Calculated properties

[r²SCAN with HSE06's shift] amorphous Si78Al22 oxynitride with 50% N (remark: a learned potential made the glass): calculated Tauc gap energy E_T = 5.07 eV, refractive index (633 nm) = 1.820
[r2SCAN meta-GGA] ZnO-WO3-In2O3 glass (molar ratio 73.7:21.1:5.3) (remark: a learned potential made the glass): DC dielectric constant = 13.8
[r2SCAN meta-GGA] amorphous Ga37Sn37Zn26 oxide (remark: a learned potential made the glass): DC dielectric constant = 13.8
[r²SCAN with HSE06's shift] B2O3/CaO-doped SiO2 glass (8.1 mol% B2O3 and 5.4 mol% CaO) (remark: a learned potential made the glass): calculated Tauc gap energy E_T = 7.27 eV, refractive index (633 nm) = 1.489
[r²SCAN+rVV10] SiO2-TiO2-La2O3 glass (molar ratio 60.3:27.9:11.7) (remark: a learned potential made the glass): mass per unit volume = 3.654 g/cm^3, Young's modulus (Y) = 77.8 GPa, mean cationic coordination number ⟨CN⟩ = 5.03, average bond length d_avg = 1.984 Å, E_form = -3.23 eV/atom
[r²SCAN with HSE06's shift] amorphous Ti60Bi40 oxide (remark: a learned potential made the glass): calculated Tauc gap energy E_T = 3.75 eV, refractive index (633 nm) = 2.407
[r²SCAN with HSE06's shift] amorphous Hf62La38 oxide (remark: a learned potential made the glass): calculated Tauc gap energy E_T = 5.43 eV, refractive index (633 nm) = 2.067
[r²SCAN+rVV10] ZnO-GeO2-WO3-In2O3 glass (molar ratio 45.4:30.9:20.6:3.1) (remark: a learned potential made the glass): mass per unit volume = 5.482 g/cm^3, Young's modulus (Y) = 63.2 GPa, mean cationic coordination number ⟨CN⟩ = 4.51, average bond length d_avg = 1.902 Å, E_form = -1.84 eV/atom
[r2SCAN meta-GGA] amorphous Si75Ti25 oxide (remark: a learned potential made the glass): DC dielectric constant = 5.39
[r²SCAN+rVV10] WO3/GeO2-doped ZnO glass (17 mol% WO3 and 5 mol% GeO2) (remark: a learned potential made the glass): mass per unit volume = 5.899 g/cm^3, Young's modulus (Y) = 74.0 GPa, mean cationic coordination number ⟨CN⟩ = 4.43, average bond length d_avg = 1.950 Å, E_form = -1.78 eV/atom
[r2SCAN meta-GGA] In2O3-SiO2-WO3 glass (molar ratio 33.3:40:26.7) (remark: a learned potential made the glass): DC dielectric constant = 11.3
[r2SCAN meta-GGA] ZnO-SiO2-Ga2O3 glass (molar ratio 59.5:32.4:8.1) (remark: a learned potential made the glass): DC dielectric constant = 9.03
[r²SCAN with HSE06's shift] Ge47Se27Te20Sb6 glass (remark: a learned potential made the glass; this method failed a lab check: Tauc gap, between like materials): calculated Tauc gap energy E_T = 0.550 eV
[r2SCAN meta-GGA] Te45S35Si15Ge5 glass (remark: a learned potential made the glass): DC dielectric constant = 11.1
[r²SCAN+rVV10] amorphous C57Si37H6 at 2.506 g/cm³ (remark: a learned potential made the glass): Young's modulus (Y) = 227 GPa, average bond length d_avg = 1.846 Å, E_form = 0.339 eV/atom, pressure (p) = -5.3 GPa
[r²SCAN+D3] Se41.6Ge34Te24.4 glass (remark: a learned potential made the glass): E_form = -0.0932 eV/atom
[r²SCAN+rVV10] La2O3-HfO2-ZrO2-TeO2 glass (molar ratio 41.8:44:7.1:7.1) (remark: a learned potential made the glass): mass per unit volume = 7.029 g/cm^3, Young's modulus (Y) = 91.3 GPa, mean cationic coordination number ⟨CN⟩ = 6.43, average bond length d_avg = 2.344 Å, E_form = -3.60 eV/atom
[a learned potential] As20Sb20Se60 glass: density (d) = 4.732 g/cm^3, total atom concentration = 32.86 atoms/nm³, average coordination number = 2.497
[HSE06 hybrid DFT] amorphous As27Ge18Si10Te36.9Se8.1 (remark: a learned potential made the glass): calculated band gap E_g excluding band-tail states = 1.55 eV
[r2SCAN meta-GGA] non-crystalline W58Co27Ta15 (remark: a learned potential made the glass): mass per unit volume = 16.53 g/cm^3, average coordination number = 12.7, average bond length d_avg = 2.798 Å, E_form = 0.274 eV/atom
[r²SCAN with HSE06's shift] B42C34N24 glass (2.970 g/cc) (remark: a learned potential made the glass; this method failed a lab check: refractive index): refractive index (633 nm) = 2.830
[r²SCAN+rVV10] Si0.69La0.24Ca0.07O1.27N0.36 glass (remark: a learned potential made the glass): mass per unit volume = 3.777 g/cm^3, Young's modulus (Y) = 95.5 GPa, mean cationic coordination number ⟨CN⟩ = 4.93, average bond length d_avg = 2.038 Å, E_form = -2.77 eV/atom
[r2SCAN meta-GGA] amorphous B50Si50 oxide (remark: a learned potential made the glass): DC dielectric constant = 3.71
[r2SCAN meta-GGA] Si45Se30As25 glass (remark: a learned potential made the glass): DC dielectric constant = 10.7
[r²SCAN+rVV10] As50Sb10Sn10Te30 glass (remark: a learned potential made the glass): mass per unit volume = 5.527 g/cm^3, Young's modulus (Y) = 27.0 GPa, average coordination number = 2.85, average bond length d_avg = 2.693 Å, E_form = 0.0501 eV/atom
[r2SCAN meta-GGA] amorphous As50Ge11Te39 (remark: a learned potential made the glass): DC dielectric constant = 18.8
[r²SCAN+D3] As54S46 glass (remark: a learned potential made the glass): calculated band gap E_g excluding band-tail states = 1.83 eV
[r²SCAN with HSE06's shift] Te45Se35Ge20 glass (remark: a learned potential made the glass; this method failed a lab check: Tauc gap, between like materials): calculated Tauc gap energy E_T = 0.963 eV
[r²SCAN+rVV10] Si0.9Al0.1O0.21N1.16 glass (remark: a learned potential made the glass): mass per unit volume = 2.987 g/cm^3, Young's modulus (Y) = 230 GPa, mean cationic coordination number ⟨CN⟩ = 4.03, average bond length d_avg = 1.743 Å, E_form = -1.34 eV/atom
[r²SCAN+rVV10] Se40Si39Ge21 glass (remark: a learned potential made the glass): mass per unit volume = 3.710 g/cm^3, Young's modulus (Y) = 41.6 GPa, average coordination number = 3.17, average bond length d_avg = 2.373 Å, E_form = -0.114 eV/atom
[r2SCAN meta-GGA] amorphous Si64B20Al16 oxide (remark: a learned potential made the glass): DC dielectric constant = 4.27
[r2SCAN meta-GGA] amorphous Si69Ti25B6 oxide (remark: a learned potential made the glass): DC dielectric constant = 5.81